Simulation summary

Compound; Symmetry; Theory; Remark; Formation energy [eV per atom]
monoclinic Au₂CS₃; #11; vdW-DF2; doubtful: it relaxed to a cell whose proportions differ from the given one's by over 8%; -0.01
rhombohedral ZnY₂GeO₆; #148; BLYP; -; -2.57
monoclinic Al₆C₃TeS₂; #5; GGA-PBEsol; -; -0.33
rhombohedral Al₅P₄As; #160; GGA-PBEsol; -; -0.55
orthorhombic TaNbN₂; #36; WC; doubtful: it includes the strain energy of another functional's geometry; -1.56
Sc2Pt4ZnCd; Cmmm; rSCAN; doubtful: it includes the strain energy of another functional's geometry; -0.98
monoclinic Ga₃AlSb₃As; #8; r2SCAN meta-GGA; -; -0.29
B4As3P; P-43m; GGA-PBEsol; -; -0.12
hexagonal Rb₂Zn₂AsSb; #187; GGA-PBEsol; -; -0.36
tetragonal YCu₂GeAs; #107; SG4; -; -0.57
orthorhombic Mo₄GeSi₇; #25; DFT-LDA; -; -0.53
Hf3ZrSe5Te3; P3m1; rev-vdW-DF2; doubtful: it includes the strain energy of another functional's geometry; -1.21